DFT results

Task: estimate the DFT (r2SCAN) result for Fe₄Pd₁₅Te (iron palladium telluride) [P4/mmm].
Answer: states at the Fermi level per eV per atom of its element (Fe 3d) 0.53, states at the Fermi level per eV per atom of its element (Pd 4d) 0.51, states at the Fermi level per eV per atom of its element (Te 5s) 0.034 and states at the Fermi level per eV per atom of its element (Te 5p) 0.96

Task: estimate the DFT (r2SCAN) result for intermetallic Sc₈Co₂Ru [C2/m].
Answer: states at the Fermi level per eV per atom of its element (Sc 3d) 0.93, states at the Fermi level per eV per atom of its element (Co 3d) 0.77 and states at the Fermi level per eV per atom of its element (Ru 4d) 0.17

Task: estimate the DFT (r2SCAN) result for Ir2B3 [P63/mmc].
Answer: states at the Fermi level per eV per atom of its element (Ir 5d) 0.31 and states at the Fermi level per eV per atom of its element (B 2p) 0.10

Task: estimate the r2SCAN+rVV10 result for Ge₂SbTe₃Y₆ [C2/m].
Answer: states at the Fermi level per eV per atom of its element (Te 5p) 0.044

Q: What does DFT (r2SCAN) give for hexagonal Co₃N?
A: The states at the Fermi level per eV per atom of its element (Co 3d) is 0.51 and the states at the Fermi level per eV per atom of its element (N 2p) is 0.095.

Task: estimate the DFT (r2SCAN) result for intermetallic Zr₂Ti₃Co₂ [C2/m].
Answer: states at the Fermi level per eV per atom of its element (Zr 4d) 1.06, states at the Fermi level per eV per atom of its element (Ti 3d) 0.85 and states at the Fermi level per eV per atom of its element (Co 3d) 0.63

Q: What does DFT (r2SCAN) give for Ta₄RuC₂ (tantalum ruthenium carbide) [Cmcm]?
A: The states at the Fermi level per eV per atom of its element (Ta 5d) is 0.52, the states at the Fermi level per eV per atom of its element (Ru 4d) is 0.61 and the states at the Fermi level per eV per atom of its element (C 2p) is 0.087.

Task: estimate the DFT (r2SCAN) result for Hf4BCS2 [P2/m].
Answer: states at the Fermi level per eV per atom of its element (Hf 5d) 0.45, states at the Fermi level per eV per atom of its element (B 2p) 0.11, states at the Fermi level per eV per atom of its element (C 2p) 0.069 and states at the Fermi level per eV per atom of its element (S 3p) 0.089

Q: What does DFT (r2SCAN) give for intermetallic LaYPdPt [Amm2]?
A: The states at the Fermi level per eV per atom of its element (La 5d) is 0.79, the states at the Fermi level per eV per atom of its element (La 4f) is 0.087, the states at the Fermi level per eV per atom of its element (Y 4d) is 0.78, the states at the Fermi level per eV per atom of its element (Pd 4d) is 0.085 and the states at the Fermi level per eV per atom of its element (Pt 5d) is 0.13.

Task: estimate the DFT (r2SCAN) result for intermetallic MgVCo₂ [P4/mmm].
Answer: states at the Fermi level per eV per atom of its element (V 3d) 0.35 and states at the Fermi level per eV per atom of its element (Co 3d) 0.30

Q: What does r2SCAN+rVV10 give for MnCr₄Te₈ (manganese chromium telluride) [R3̄m]?
A: The states at the Fermi level per eV per atom of its element (Mn 3d) is 0.12, the states at the Fermi level per eV per atom of its element (Cr 3d) is 0.20, the states at the Fermi level per eV per atom of its element (Te 5s) is 0.008 and the states at the Fermi level per eV per atom of its element (Te 5p) is 0.37.

Task: estimate the r2SCAN+rVV10 result for CNb₂Se₂ [R3̄m].
Answer: states at the Fermi level per eV per atom of its element (Nb 4d) 0.31, states at the Fermi level per eV per atom of its element (C 2p) 0.066 and states at the Fermi level per eV per atom of its element (Se 4p) 0.15

Task: estimate the DFT (r2SCAN) result for CrNiSi (chromium nickel silicide) [P6̄2m].
Answer: states at the Fermi level per eV per atom of its element (Cr 3d) 0.62, states at the Fermi level per eV per atom of its element (Ni 3d) 0.25 and states at the Fermi level per eV per atom of its element (Si 3p) 0.17

Q: What does r2SCAN+rVV10 give for LaHfSb (lanthanum hafnium antimonide) [I4/mmm]?
A: The states at the Fermi level per eV per atom of its element (La 5d) is 0.76, the states at the Fermi level per eV per atom of its element (La 4f) is 0.059, the states at the Fermi level per eV per atom of its element (Hf 5d) is 1.11, the states at the Fermi level per eV per atom of its element (Sb 5s) is 0.008 and the states at the Fermi level per eV per atom of its element (Sb 5p) is 0.078.

Q: What does DFT (r2SCAN) give for intermetallic Y₆Ru₅Cu [Immm]?
A: The states at the Fermi level per eV per atom of its element (Y 4d) is 0.40, the states at the Fermi level per eV per atom of its element (Ru 4d) is 0.48 and the states at the Fermi level per eV per atom of its element (Cu 3d) is 0.083.

Q: What does DFT (r2SCAN) give for intermetallic CaIrZn₄ [Pmma]?
A: The states at the Fermi level per eV per atom of its element (Ca 3d) is 0.44, the states at the Fermi level per eV per atom of its element (Ir 5d) is 0.38 and the states at the Fermi level per eV per atom of its element (Zn 3d) is 0.007.

Task: estimate the DFT (r2SCAN) result for intermetallic Y₃Co₂In₃ [C2/m].
Answer: states at the Fermi level per eV per atom of its element (Y 4d) 0.62, states at the Fermi level per eV per atom of its element (Co 3d) 0.40, states at the Fermi level per eV per atom of its element (In 5s) 0.016 and states at the Fermi level per eV per atom of its element (In 5p) 0.26

Task: estimate the r2SCAN+U result for NiPt2O6 [P-31m].
Answer: states at the Fermi level per eV per atom of its element (Ni 3d) 0.11, states at the Fermi level per eV per atom of its element (Pt 5d) 0.38 and states at the Fermi level per eV per atom of its element (O 2p) 0.32

Task: estimate the DFT (r2SCAN) result for intermetallic TiNi₅Ga₂ [I4/mmm].
Answer: states at the Fermi level per eV per atom of its element (Ti 3d) 0.26, states at the Fermi level per eV per atom of its element (Ni 3d) 0.26, states at the Fermi level per eV per atom of its element (Ga 4s) 0.018 and states at the Fermi level per eV per atom of its element (Ga 4p) 0.20

Task: estimate the DFT (r2SCAN) result for intermetallic Ti₅Fe₄Cu [P4/mmm].
Answer: states at the Fermi level per eV per atom of its element (Ti 3d) 0.52, states at the Fermi level per eV per atom of its element (Fe 3d) 0.42 and states at the Fermi level per eV per atom of its element (Cu 3d) 0.20

Q: What does DFT (r2SCAN) give for intermetallic Fe₁₃Co₃ [Amm2]?
A: The states at the Fermi level per eV per atom of its element (Fe 3d) is 0.43 and the states at the Fermi level per eV per atom of its element (Co 3d) is 0.21.

Q: What does DFT (r2SCAN) give for Y5Ge2B8 [P4/mbm]?
A: The states at the Fermi level per eV per atom of its element (Y 4d) is 0.50, the states at the Fermi level per eV per atom of its element (Ge 4s) is 0.003, the states at the Fermi level per eV per atom of its element (Ge 4p) is 0.17 and the states at the Fermi level per eV per atom of its element (B 2p) is 0.16.

Task: estimate the DFT (r2SCAN) result for intermetallic Y₃Pd₇Ga₄ [C2/m].
Answer: states at the Fermi level per eV per atom of its element (Y 4d) 0.55, states at the Fermi level per eV per atom of its element (Pd 4d) 0.19, states at the Fermi level per eV per atom of its element (Ga 4s) 0.038 and states at the Fermi level per eV per atom of its element (Ga 4p) 0.48

Q: What does DFT (r2SCAN) give for intermetallic PdAg₂Zn₆ [P6̄2m]?
A: The states at the Fermi level per eV per atom of its element (Pd 4d) is 0.29, the states at the Fermi level per eV per atom of its element (Ag 4d) is 0.048 and the states at the Fermi level per eV per atom of its element (Zn 3d) is 0.007.

Task: estimate the DFT (r2SCAN) result for intermetallic Pd₂ZnIn₄ [R3̄m].
Answer: states at the Fermi level per eV per atom of its element (Pd 4d) 0.16, states at the Fermi level per eV per atom of its element (Zn 3d) 0.008, states at the Fermi level per eV per atom of its element (In 5s) 0.081 and states at the Fermi level per eV per atom of its element (In 5p) 0.45

Task: estimate the DFT (r2SCAN) result for C₂GaSTa₄ [P6̄m2].
Answer: states at the Fermi level per eV per atom of its element (Ta 5d) 0.45, states at the Fermi level per eV per atom of its element (Ga 4s) 0.036, states at the Fermi level per eV per atom of its element (Ga 4p) 0.13, states at the Fermi level per eV per atom of its element (C 2p) 0.076 and states at the Fermi level per eV per atom of its element (S 3p) 0.090

Q: What does DFT (r2SCAN) give for intermetallic HfPt₆Al [P4/mmm]?
A: The states at the Fermi level per eV per atom of its element (Hf 5d) is 0.16, the states at the Fermi level per eV per atom of its element (Pt 5d) is 0.53 and the states at the Fermi level per eV per atom of its element (Al 3p) is 0.13.

Q: What does DFT (r2SCAN) give for In8Sn [I4/mmm]?
A: The states at the Fermi level per eV per atom of its element (In 5s) is 0.10, the states at the Fermi level per eV per atom of its element (In 5p) is 0.26, the states at the Fermi level per eV per atom of its element (Sn 5s) is 0.074 and the states at the Fermi level per eV per atom of its element (Sn 5p) is 0.34.

Task: estimate the DFT (r2SCAN) result for intermetallic Mg₄Pd₂Cu [R3̄m].
Answer: states at the Fermi level per eV per atom of its element (Pd 4d) 0.11 and states at the Fermi level per eV per atom of its element (Cu 3d) 0.051

Task: estimate the DFT (r2SCAN) result for intermetallic VRhIr [Cmcm].
Answer: states at the Fermi level per eV per atom of its element (V 3d) 1.10, states at the Fermi level per eV per atom of its element (Rh 4d) 0.87 and states at the Fermi level per eV per atom of its element (Ir 5d) 0.66

Task: estimate the DFT (r2SCAN) result for Co₂SnGe (cobalt tin germanide) [P2₁/c].
Answer: states at the Fermi level per eV per atom of its element (Co 3d) 0.94, states at the Fermi level per eV per atom of its element (Sn 5s) 0.037, states at the Fermi level per eV per atom of its element (Sn 5p) 0.24, states at the Fermi level per eV per atom of its element (Ge 4s) 0.039 and states at the Fermi level per eV per atom of its element (Ge 4p) 0.20

Task: estimate the DFT (r2SCAN) result for intermetallic Nb₇Au [P4/mmm].
Answer: states at the Fermi level per eV per atom of its element (Nb 4d) 0.81 and states at the Fermi level per eV per atom of its element (Au 5d) 0.18